HISS + one-dimensional multiphonon theory with HSE06 coupling run on 4H-silicon carbide (space group P6_3mc), pair made of a Cl substitutional on C and a C vacancy (ClC–VC), kk configuration on C sites, total magnetic moment 0 μ_B for q = +3 and 1 μ_B for q = +2, metastable configuration for q = +3 (remark: the repulsion is overstated; such values missed their lab check badly, and real capture can be far faster) finished: hole trapping cross-section at 300 K, direct multiphonon mechanism, trap charge +2 before capture = 2.2e-21 cm²
HSE06 + one-dimensional multiphonon theory run on gallium(III) nitride (GaN), Ga on the N site (GaN), total magnetic moment 2 μB for q = +2 and 3 μB for q = +1 (remark: the carrier changes its orbital on the way; other routes probably dominate; depends on where the coupling is taken; such values missed their lab check badly, and real capture can be far faster) finished: σn (direct multiphonon, 300 K, q = +2) = 6.4e-20 cm², σn (direct multiphonon, 150 K, q = +2) = 6.9e-21 cm², σn (direct multiphonon, 450 K, q = +2) = 4e-19 cm², Cn (300 K, direct multiphonon capture, defect charge q = +2 before capture) = 1.7e-12 cm³/s, activation energy of the electron capture cross-section near 300 K, charge state +2 = 0.11 eV
HSE06 + one-dimensional multiphonon theory run on m-hafnium dioxide, C in an interstitial position (C_i), spin magnetic moments of 1 and 0 μB in charge states -1 and -2, respectively, metastable in charge state -1 (remark: one charge is never the lowest (negative U); depends on where the coupling is taken; such values missed their lab check badly, and real capture can be far faster) finished: σn (direct multiphonon, 300 K, q = -1) = 5.9e-20 cm², σn (direct multiphonon, 150 K, q = -1) = 2.4e-21 cm², σn (direct multiphonon, 450 K, q = -1) = 5e-19 cm², Cn (300 K, direct multiphonon capture, defect charge q = -1 before capture) = 5.5e-13 cm³/s, activation energy of the electron capture cross-section near 300 K, charge state -1 = 0.13 eV
HISS + one-dimensional multiphonon theory with HSE06 coupling run on beta-silicon nitride, P substitutional on N (PN), N site with 3 Si ligands, mean bond length 1.74 Å, net spin moment 1 μB when the charge is -1 and 0 μB when it is -2, metastable geometry at charge -1 (remark: one charge is never the lowest (negative U); depends on where the coupling is taken; such values missed their lab check badly, and real capture can be far faster) finished: σn (direct multiphonon, 300 K, q = -1) = 5.7e-19 cm²